With DFT-r2SCAN, we obtain for ThGa2 (space group P6/mmm, no. 191) a n(Th 6d) per atom summed over filled states of 2.8, an EF-referenced center of mass of the occupied Th 6d partial DOS of -2.37 eV, a n(Th 5f) per atom summed over filled states of 0.4, an EF-referenced center of mass of the occupied Th 5f partial DOS of -1.84 eV, a n(Ga 4s) per atom summed over filled states of 0.9 and an EF-referenced center of mass of the occupied Ga 4s partial DOS of -7.49 eV. Calculations on MnRh12Pt3 (space group P4/mmm) with DFT-r2SCAN yield a n(Mn 3d) per atom summed over filled states of 5.5, an EF-referenced center of mass of the occupied Mn 3d partial DOS of -2.92 eV, a n(Rh 4d) per atom summed over filled states of 8.2, an EF-referenced center of mass of the occupied Rh 4d partial DOS of -2.94 eV, a n(Pt 5d) per atom summed over filled states of 8.8 and an EF-referenced center of mass of the occupied Pt 5d partial DOS of -4.08 eV.